First-principles data

Within DFT (r2SCAN), Sb at the Σ11 (332)[1-10] symmetric tilt grain boundary in bcc Mo (one solute atom per 0.93 nm²) (remark: not checked against measurements) is found to have a ΔE<sub>seg</sub>,FS from substitutional bulk Mo, solute in as-cleaved position, negative if bound of -2.49 eV.